[MACE-MPA-0 (machine-learned potential)] CoFe2Mn in Immm: min. optical phonon freq. at Γ (imag. as negative) = 132.4 cm-1
[LDA] CrTiPb2O6 in P4/mmm: net magnetic moment μ = 0.20 μ_B/atom
[PBE] Cu2GeHfO4 in P-3m1: volume per atom = 14.0 Å3/atom
[PBE] Co4AlSiO8 in F-43m, -2.4% uniaxial strain along [111]: net magnetic moment μ = 0.93 μ_B/atom
[PET-OMat-S (machine-learned potential)] CoNiZnSn in P4mm, +2.4% biaxial strain in the (001) plane, other dimensions held: E(ε) − E(0) = 13.06 meV atom⁻¹, avg. in-plane stress (+ = tension) = 5.945 GPa
[LAK] Zn4MgS3Se2 in R3m: calculated minimum direct energy gap = 2.750 eV
[LAK] Sb2OS2, sheet, +4.8% uniaxial strain in its plane, at right angles to a shortest lattice vector: IP = 5.63 eV
[r2SCAN] In3Ni in P6_3/mmc (remark: doubtful: it includes the strain energy of another functional's geometry): enthalpy of formation = 0.07 eV/atom
[PBEsol] NbSrO3 in Imma: enthalpy of formation = -2.95 eV/atom
[vdW-DF-cx] Pb3Na in Pm-3m (remark: doubtful): average v_F = 5.933 10⁵ m/s
[PBEsol] GeSi3O8 in P2/m, -1.6% [100] uniaxial strain: volume per atom = 8.2 Å3/atom
[r2SCAN] ZnNi2Rb3F9 in P4/mmm: largest on-site spin moment = 1.780 Bohr magnetons
[rSCAN] α-Ga4GeO8 in C2/m: calculated minimum direct energy gap = 2.945 eV
[SevenNet-l3i5+D3(BJ) (machine-learned potential)] SnCdO3 in R32: incompressibility = 145 GPa [experiment: SnCdO3 (phase not stated): bulk modulus = 185 GPa]
[PBEsol] NiFe3B2 in Fmm2, under +1.12% shear between [001] and [100]: ⟨d_NN⟩ = 2.121 Å, minimum first-shell coordination distance d_min of Ni = 2.133 Å, maximum distance from Ni to its first-shell neighbors = 2.676 Å
[HSE06] SnHfSr2O6 in I4/m: calculated electronic band gap = 5.94 eV